Calculated properties

- amorphous SiO₂ film surface with an areal OH density of 4.1/nm², reaction O-H* + HfCl4 → O-HfCl3* + HCl at a full inhibitor layer of butyltrihydroxysilane (bound by Si(nBu)(OH)3 + H* → SiC4H11O2* + H2O; 2.8 per nm²), less one molecule per cell,, cell footprint 1.45 nm², gas pressure set to 10 Pa: transition-state theory on optB88-vdW//r2SCAN+rVV10 (remark: not checked against measurements; one patch of a glass that a learned potential made; the slab has a lower form; the top may be a constrained point on the way into the layer; with estimated vibrations) Arrhenius activation energy of the reaction from the adsorbed state (250 °C) 0.59 eV, log10 of the rate constant of the reaction from the adsorbed state in s⁻¹ (250 °C) 7.4, log10 of the reverse rate constant in s⁻¹ (250 °C) 8.6, log10 of the reaction probability per collision (250 °C) 0.0